alpha-alumina (R-3c, no. 167), defect pair of germanium replacing aluminum and a vacancy on the aluminum sublattice, charge 0, spin 1, about C1 symmetry, nucleus: Al with 6 O at 1.82 to 2.00 Å, 1.93 Å from the atom with the most spin
functional: r2SCAN on HSE06 geometries
remark: the ground state is unsure
quadrupole coupling eQVzz/h of ²⁷Al: 3.27 MHz
net spin on the atom (in its Voronoi cell): -0.006 electrons

aluminum nitride, nitrogen antisite on the aluminum site, charge -2, spin 1, about Cs symmetry, nucleus: Al with 4 N at 1.81 to 1.96 Å, 2.41 Å from the atom with the most spin
functional: HSE
quadrupole coupling eQVzz/h of ²⁷Al: -10.6 MHz
field-gradient asymmetry η: 0.47
net spin on the atom (in its Voronoi cell): 0.015 electrons
net s spin on the atom (in its PAW sphere): -0.001 electrons
net p spin on the atom (in its PAW sphere): 0.002 electrons
net d spin on the atom (in its PAW sphere): 0.004 electrons